## monoclinic Ag1 Cu1 In2 Se2 Te2 (C2), temp. 300 K
r2SCAN+rVV10 results
upper cut-off frequency enclosing 50% of the integrated spectral thermal conductivity κ(ω): 22 cm⁻¹
upper cut-off frequency enclosing 90% of the integrated spectral thermal conductivity κ(ω): 68 cm⁻¹

## CuHg2AlTe4 (Pmn21)
r2SCAN+rVV10 results
average on-site force constant of Cu: 63 N/m
average on-site force constant of Hg: 65 N/m
average on-site force constant of Al: 129 N/m
average on-site force constant of Te: 117 N/m